Calculated properties

the elementary step SiH₂I* → SiHI* + H* on Si-terminated MoSi₂(101̄1) (hexagonal phase) was studied in harmonic transition-state theory on rev-vdW-DF2 (remark: this method missed its lab check on barriers; the surface itself rearranges; no saddle, as the path falls straight to the products), where its log10 of the forward rate constant in s⁻¹ (200 °C) equals 11.9, its log10 of the forward rate constant in s⁻¹ (300 °C) equals 12.0, its log10 of the forward rate constant in s⁻¹ (400 °C) equals 12.0 and its log10 of the backward rate constant in s⁻¹ (300 °C, per site at unit coverages) equals 7.7.
the reaction TiI2* + H* → TiI* + HI* on N/Ti-terminated TiN(100) was studied in harmonic transition-state theory on rev-vdW-DF2 (remark: this method missed its lab check on barriers; the saddle is mainly another motion than the bond's breaking), where its log10 of the forward rate constant in s⁻¹ (200 °C, per site at unit coverages) equals -11.8, its log10 of the forward rate constant in s⁻¹ (300 °C, per site at unit coverages) equals -7.3, its log10 of the forward rate constant in s⁻¹ (400 °C, per site at unit coverages) equals -4.2 and its log10 of the backward rate constant in s⁻¹ (300 °C, per site at unit coverages) equals 12.9.
the decomposition of surface-bound CH₃C(CH)O to surface-bound CH₃C(C)O and hydrogen adatom on Mo(321) was studied in harmonic transition-state theory on rev-vdW-DF2 (remark: this method missed its lab check on barriers), where its log10 of the forward rate constant in s⁻¹ (200 °C) equals 10.9, its log10 of the forward rate constant in s⁻¹ (300 °C) equals 11.2, its log10 of the forward rate constant in s⁻¹ (400 °C) equals 11.5 and its log10 of the backward rate constant in s⁻¹ (300 °C, per site at unit coverages) equals 3.9.
H transfer to the surface, SiH₃OC(CF₃)(CHC(CF₃)(O))* → SiH₂OC(CF₃)(CHC(CF₃)(O))* + H*, on Ir(111) was studied in harmonic transition-state theory on RPBE//rev-vdW-DF2 (remark: the path may rise further; it probably has a faster way to split; only an estimate, as no saddle converged; the reactant is unbound in this method, so this means little), where its log10 of the forward rate constant in s⁻¹ (200 °C) equals 9.0, its log10 of the forward rate constant in s⁻¹ (300 °C) equals 9.7 and its log10 of the forward rate constant in s⁻¹ (400 °C) equals 10.1.
Within harmonic transition-state theory on r²SCAN+rVV10//rev-vdW-DF2, the reaction AlH2Cl* → AlH2* + Cl* on Al/Ir-terminated IrAl(110) (remark: the same calculation in rev-vdW-DF2 missed its lab check on barriers; a bond is so stretched that an adsorbate may be little more than its pieces) is found to have a log10 of the forward rate constant in s⁻¹ (200 °C) of 1.6, a log10 of the forward rate constant in s⁻¹ (300 °C) of 3.5, a log10 of the forward rate constant in s⁻¹ (400 °C) of 4.8 and a log10 of the backward rate constant in s⁻¹ (300 °C, per site at unit coverages) of 11.9.
the reaction Ru(tmm)(CO)3* → Ru(tmm)(CO)2* + CO* on Ru(0001) precovered with 10.1 O per nm² (1.59 nm² cell, tmm: trimethylenemethane) was studied in harmonic transition-state theory on r²SCAN+rVV10//rev-vdW-DF2 (remark: the same calculation in rev-vdW-DF2 missed its lab check on clean surfaces' barriers; may be too fast, as any rise to the separated fragments isn't counted), where its log10 of the forward rate constant in s⁻¹ (200 °C) equals 10.5, its log10 of the forward rate constant in s⁻¹ (300 °C) equals 10.8, its log10 of the forward rate constant in s⁻¹ (400 °C) equals 11.1 and its log10 of the reaction probability per collision from the gas (300 °C, if the layer doesn't block it) equals 0.0.
the surface step Si₃H₈(ads) → SiH₃SiH₂SiH₂(ads) + H(ads) on CsCl-structured RuSi(110) with mixed Ru/Si termination was studied in harmonic transition-state theory on RPBE//rev-vdW-DF2 (remark: an adsorbate has partly split; the surface itself rearranges; it probably has a faster way to split), where its log10 of the forward rate constant in s⁻¹ (200 °C) equals 4.5, its log10 of the forward rate constant in s⁻¹ (300 °C) equals 5.8, its log10 of the forward rate constant in s⁻¹ (400 °C) equals 6.8 and its log10 of the backward rate constant in s⁻¹ (300 °C, per site at unit coverages) equals 6.4.
the reaction SiCl* + H* → HCl* + Si* on Si-terminated MnP-type RhSi(011) (axes b < a < c) was studied in harmonic transition-state theory on RPBE//rev-vdW-DF2, where its log10 of the forward rate constant in s⁻¹ (200 °C, per site at unit coverages) equals -1.8, its log10 of the forward rate constant in s⁻¹ (300 °C, per site at unit coverages) equals 0.8, its log10 of the forward rate constant in s⁻¹ (400 °C, per site at unit coverages) equals 2.7 and its log10 of the backward rate constant in s⁻¹ (300 °C, per site at unit coverages) equals 8.8.
Within harmonic transition-state theory on r²SCAN+rVV10//rev-vdW-DF2, the reaction TiCpCl2* → TiCl2* + (Cp)* on Al-terminated Al3Ti(110) (remark: the same calculation in rev-vdW-DF2 missed its lab check on barriers; may include the slab's own magnetism; DFT didn't follow the whole path; an earlier saddle may be higher) is found to have a log10 of the forward rate constant in s⁻¹ (200 °C) of -2.1, a log10 of the forward rate constant in s⁻¹ (300 °C) of 0.7 and a log10 of the forward rate constant in s⁻¹ (400 °C) of 2.7.
*SiCl₄ → *SiCl₃ + *Cl on TaSi₂(101̄2) (Si-terminated) was studied in harmonic transition-state theory on RPBE//rev-vdW-DF2 (remark: the reactant is unbound in this method, so this means little), where its log10 of the forward rate constant in s⁻¹ (200 °C) equals 4.0, its log10 of the forward rate constant in s⁻¹ (300 °C) equals 5.4 and its log10 of the forward rate constant in s⁻¹ (400 °C) equals 6.5.
Within harmonic transition-state theory on r²SCAN+rVV10//rev-vdW-DF2, the reaction Ta((CH3)3CNH)(NH3)* → Ta((CH3)3CNH2)(NH2)* on N-terminated ε-TaN(10-11) (remark: the same calculation in rev-vdW-DF2 missed its lab check on barriers) is found to have a log10 of the forward rate constant in s⁻¹ (200 °C) of 2.0, a log10 of the forward rate constant in s⁻¹ (300 °C) of 3.8, a log10 of the forward rate constant in s⁻¹ (400 °C) of 5.2 and a log10 of the backward rate constant in s⁻¹ (300 °C) of 4.1.
the reaction CHCHCHCHCCHC* → CCHCHCHCCHC* + H* on Rh(111) was studied in harmonic transition-state theory on RPBE//rev-vdW-DF2, where its log10 of the forward rate constant in s⁻¹ (200 °C) equals 9.0, its log10 of the forward rate constant in s⁻¹ (300 °C) equals 9.7, its log10 of the forward rate constant in s⁻¹ (400 °C) equals 10.3 and its log10 of the backward rate constant in s⁻¹ (300 °C, per site at unit coverages) equals 7.8.